Computed values

Calculations on the reaction O-SiMe3* + ZnEt2 → O-ZnEt* + SiMe3Et (inhibitor's displacement; following O-H* + SiMe3(NMe2) → O-SiMe3* + HNMe2; the grafted Si is bonded to one O of the surface) on hydroxylated α-cristobalite SiO2(101) with 4.9 single silanols per nm² (1.63 nm² cell) with r2SCAN+rVV10 (remark: not checked against measurements) yield an adsorption energy before reaction (negative if bound) of -0.74 eV, a reaction energy (from the separated reactants to the separated products) of 0.04 eV, a reaction energy (from the separated reactants to the adsorbed products, before desorption) of -0.52 eV and a desorption energy of the gaseous product of 0.55 eV.
Calculations on gaseous Si(CH3)3(NHSi(OH)3) with ωB97X-D3(BJ) yield a dipole moment of 1.17 D.
With PBEsol on rescaled r2SCAN geometries, we obtain for a free-standing [110] NW (diameter 0.48 nm) of gold [Fm-3m] (3 atoms per repeat) (remark: not checked against measurements) an excess energy over the bulk crystal (0 K) of 1.266 eV/atom and an excess energy per nominal surface area (0 K) of 1.41 J/m².
With optB88-vdW//rev-vdW-DF2, we obtain for tungsten disilicide (112) [I4/mmm] (outer planes as cut: W/Si/Si/W at depths of 0.0/0.7/1.3/2.0 Å, axes: 3.2 × 3.2 × 7.9 Å) (remark: not checked against measurements) a work function of 4.14 eV. Experiment gives WSi2 (I4/mmm) a work function of 4.7 eV (300 K).
Calculations on polar orthorhombic Hf0.5Zr0.5O2 (space group 29) with cation-site Sc at 6.25% and compensating O vacancies on 1.56% of the O sublattice ((001) film at -2% biaxial strain, one quasi-random Hf15Zr15Sc2O63 cell) with r2SCAN+rVV10 yield a mean Born effective charge of Sc of 3.93 e, a mean Born effective charge of Hf of 5.22 e, a mean Born effective charge of Zr of 5.32 e and a mean Born effective charge of O of -2.63 e.
With transition-state theory on optB88-vdW//r2SCAN+rVV10, we obtain for the reaction [C4H4S]* + Ru(tmm)(CO)3 → [C4H4S]Ru(tmm)(CO)2* + CO (Ru(tmm)(CO)3 = tricarbonyl(trimethylenemethane)ruthenium) at a full inhibitor layer of thiophene (bound by thiophene → C4H4S*; 2.5 per nm²) on bare (0001) face of ruthenium (1.57 nm² cell, gas at 10 Pa) (remark: not checked against measurements; an unconfirmed saddle; the product can fall back, so it assumes a further step that takes 1 s; the separated products may be too high; with estimated vibrations) a log10 of the net rate per site in s⁻¹, ignoring competing reactions (150 °C) of -0.2, a log10 of the net rate per site in s⁻¹, ignoring competing reactions (250 °C) of -0.5 and a log10 of the net rate per site in s⁻¹, ignoring competing reactions (350 °C) of -1.7.
With r²SCAN, we obtain for L12 scandium trialuminide (r2SCAN structure) a product ρλ of resistivity and mean free path (constant mean free path) of 13.2 ×10⁻¹⁶ Ω m².
Calculations on the band of the Si-O stretch of OH bonded to Si (2 modes per cell) at the reacting site before the step O-H* + Hf(NEtMe)4 → O-Hf(NEtMe)3* + HNEtMe on 2×1-reconstructed (100) face of silicon with each row consisting of identically oriented OH–Si–Si–H dimers (1.2 nm² cell) with r2SCAN+rVV10 yield a harmonic wavenumber (intensity-weighted mean) of 817 cm-1 and a harmonic wavenumber with D in place of H of 827 cm-1.
Calculations on a single Ar atom on freestanding graphene with a pore formed by removing one C₆ ring and replacing the 6 edge atoms with O (at the transition state for passing through) with r2SCAN+rVV10 (remark: within the noise) yield an imaginary wavenumber along the path with the sheet held still of 66 cm-1.
Calculations on the gas-phase DEA reaction TeO2Cl2 + e⁻ → TeOCl2⁻ + O with CCSD(T)//ωB97X-D3(BJ) (remark: not checked against measurements) yield a thermochemical threshold energy at 0 K of -0.49 eV.
With r2SCAN on r2SCAN+rVV10 geometries, we obtain for a Si atom (in SiH3; bonded to 3 H, and to O of the surface) of reacted SiH4 (split into SiH3 (on O) and H (on Mo)) on O(2×1)/Mo(110) with threefold-hollow adsorption at θ_O = 0.5 (coverage 0.89 per nm²) (remark: other products may be lower) a Bader charge of Si (ground state) of 2.75 e, a Bader charge of Si (with the core hole, counting its charge) of 2.03 e and an adsorbate's gain of Bader electrons with the core hole (which overstates the charge transfer) of 0.52.
With harmonic transition-state theory on r2SCAN+rVV10//rev-vdW-DF2, we obtain for cyclo[CH(SiI2)CHCHCHCH]* -> (Cp)* + SiI2* on Co/Si-terminated CoSi(100) (remark: the same calculation in rev-vdW-DF2 missed its lab check on barriers; the barrier may be far too high, as the path may not begin at the reactant's lowest pose; the slab's lower magnetic state isn't used) a log10 of the backward rate constant in s⁻¹ (300 °C, per site at unit coverages) of 3.0.
Calculations on the etch step (*Si)GeCl3 → *SiCl + GeCl2(g) (GeCl2 leaving; once the site has reacted with 2 Cl2) on 2×1-reconstructed Si0.5Ge0.5(100) surface, one Cl per dimer atom (at a site where one Ge atom starts bonded to Cl at 2.17, Cl at 2.17, Cl at 2.17, Si at 2.52 Å, 1.22 nm² cell) with RPBE//r2SCAN+rVV10 (remark: r2SCAN+rVV10 missed its lab check on barriers; includes the strain of a crowded layer; one random arrangement of the alloy) yield an activation barrier (from an intermediate) of -0.05 eV, a reverse barrier (from the adsorbed products) of 1.03 eV and an overall barrier (largest rise from any state to a later one, desorption included) of 0.00 eV.
With LAK ΔSCF on r2SCAN geometries, we obtain for an In atom (neighbours O at 2.10, 2.10, 2.11, 2.18 and 2.19 Å; nearest metal Zn at 2.96 Å) in amorphous InGaZnO4 of low density (5.24 g/cm³) (defect-free, quenched sample 8) (remark: not checked against measurements; a learned potential made the glass) a core-level In 3d binding-energy shift (relative to its element's mean in the defect-free film) of -0.35 eV.
With TASK, we obtain for a Ga vacancy near the interface of amorphous Al2O3 on amorphous InGaZnO4 (0.4 Å into the amorphous InGaZnO4 from interface 1) (remark: one site in one model; shallow levels aren't counted; includes a wider rearrangement of the stack) a stable charge with the Fermi level at the VBM of amorphous InGaZnO4 of 1 e and a stable charge with the Fermi level at the CBM of amorphous InGaZnO4 of -3 e.
With r2SCAN on r2SCAN+rVV10 geometries, we obtain for a surface O atom (bonded to 2 Al; 4.2 Å below the adsorbate-free surface's top heavy atom) beside intact adsorbed ZrCl4 on amorphous Al2O3 surface with F at an areal density of 7.2 atoms/nm² (coverage 0.90 per nm²) (remark: one small patch, and a learned potential made the glass; the surface is metastable, as it has a lower form; a bond of the surface opens) a Bader charge of O (ground state) of -1.66 e and a Bader charge of O (with the core hole, counting its charge) of -0.94 e.
With binary-encounter-Bethe (BEB) theory on Hartree-Fock orbitals with an ωB97M-V threshold, we obtain for gaseous OsCl3 (name: osmium trichloride) (remark: not checked against measurements; Hartree-Fock's electronic state may differ from DFT's) a total electron-impact ionization cross section at 10 eV of 0.0312 Å², a total electron-impact ionization cross section at 12 eV of 0.195 Å², a total electron-impact ionization cross section at 15 eV of 1.40 Å², a total electron-impact ionization cross section at 20 eV of 4.63 Å², a total electron-impact ionization cross section at 30 eV of 9.04 Å² and a total electron-impact ionization cross section at 50 eV of 12.7 Å².
Calculations on the gas-phase ion-pair formation e⁻ + MoCl3(OiPr) → MoCl3⁻ + OiPr⁺ (rearranged) + e⁻ with B2GP-PLYP-D3(BJ)//ωB97X-D3(BJ) (remark: not checked against measurements) yield a thermochemical threshold energy at 0 K of 6.83 eV.
With HSE, we obtain for an In dangling bond (backed by two P and one O) near the interface of Al2O3 on In-terminated InP(001) (0.4 Å into the InP from interface 2, the lower cation-terminated (001) face of InP against Al2O3, total charge 0, reaction: In-H → bare In + H in a nearby bond) (remark: one path at one site in one model; the bonds that change differ from those named; the products have a lower arrangement; not checked against measurements) a reverse barrier of 0.88 eV and a reaction energy (final less initial state) of 0.33 eV.
With scalar-relativistic MP2, we obtain for the isolated neutral Al–Cr diatomic system (lowest electronic state found, spin-unrestricted) (remark: unlike r2SCAN's) a net number of unpaired spins (0.3 Å apart) of 3, a net number of unpaired spins (1 Å apart) of 1, a net number of unpaired spins (1.5 Å apart) of 1, a net number of unpaired spins (1.6 Å apart) of 5 and a net number of unpaired spins (2.2 Å apart) of 7.
With PBE0-D3(BJ)//ωB97X-D3(BJ), we obtain for gaseous AlMe2(OAc) (name: (acetato)dimethylaluminium) (remark: not checked against measurements) a vertical ionization energy of 9.47 eV and an adiabatic ionization energy of 8.69 eV.
With r²SCAN, we obtain for Ba on Sc's site in ScAl7N8 [Cm] (an ordered alloy) a distance from the Ba atom to its nearest neighbour, N (charge +2) of 2.35 Å, a displacement of the Ba atom from the lattice site (charge +2) of 0.05 Å, a distance from the Ba atom to its nearest neighbour, N (charge +1) of 2.34 Å, a displacement of the Ba atom from the lattice site (charge +1) of 0.23 Å, a distance from the Ba atom to its nearest neighbour, N (charge 0) of 2.32 Å and a displacement of the Ba atom from the lattice site (charge 0) of 0.24 Å.
With r2SCAN-D4/SMD//B3LYP-D4, we obtain for the aqueous cleavage of the Si-O bond of SiF3-OSO2OH (a cluster model of SiO2 in sulfuric acid) by water (3 further explicit waters, in pure water, associative path) (remark: this method missed its lab check) a Gibbs energy barrier at 25 °C (largest rise from the reactants or any minimum reached first) of 15.3 kJ/mol and a log10 of the Eyring rate per bond in s⁻¹ (25 °C, in pure water) of 10.1.
Calculations on P21/c-ZrO2 (clamped to the polar phase's (111) plane at +3% biaxial strain, in its own lowest orientation) with DFT-LDA (remark: not checked against measurements) yield a mean static permittivity (at fixed strain) of 21.1, a static permittivity normal to the film (at fixed strain, with its long axis at about 55° to the film's normal, its twofold axis at about 55° to the film's normal and the normal within its obtuse angle) of 21.2, a mean optical permittivity of 5.45, a lowest principal static permittivity (at fixed strain) of 17.3, a middle principal static permittivity (at fixed strain) of 22.2 and a highest principal static permittivity (at fixed strain) of 23.8.